{"formula": "the reaction Al(CH3)2Cl* → Al(CH3)Cl* + CH3* on Al/Ni-terminated NiAl(110) precovered with 3.0 (EtCp) per nm²", "case": "1.64 nm² cell", "xc": "harmonic transition-state theory on optB88-vdW//rev-vdW-DF2", "remark": "the same calculation in rev-vdW-DF2 missed its lab check on clean surfaces' barriers; may be too fast, as any rise to the separated fragments isn't counted", "log10 of the reaction probability per collision from the gas (300 °C, if the layer doesn't block it)": -11.3}
{"formula": "dissociation of adsorbed N2H4 into adsorbed NH2NH and H on PF3-precovered Mo(110) (3.6 PF3 per nm²)", "case": "1.12 nm² cell", "xc": "harmonic transition-state theory on r2SCAN+rVV10//rev-vdW-DF2", "remark": "the same calculation in rev-vdW-DF2 missed its lab check on clean surfaces' barriers; the barrier may be too high, as the path starts above the reactants' lowest state; any barrier to entering the layer is left out", "log10 of the reaction probability per collision from the gas (300 °C, if the layer doesn't block it)": 0.0}
{"formula": "the reaction N2H4* → 2 NH2* on Ru(0001) precovered with 5.9 C2H5 per nm²", "case": "1.02 nm² cell", "xc": "harmonic transition-state theory on optB88-vdW//rev-vdW-DF2", "remark": "the same calculation in rev-vdW-DF2 missed its lab check on clean surfaces' barriers; any barrier to entering the layer is left out", "log10 of the reaction probability per collision from the gas (300 °C, if the layer doesn't block it)": -2.2}
{"formula": "HCHO* → CH2* + O* on Rh(111) precovered with 1.3 hfac nm⁻²", "case": "1.57 nm² cell, hfac: hexafluoroacetylacetonate", "xc": "harmonic transition-state theory on RPBE//rev-vdW-DF2", "remark": "any barrier to entering the layer is left out", "log10 of the reaction probability per collision from the gas (300 °C, if the layer doesn't block it)": -10.9}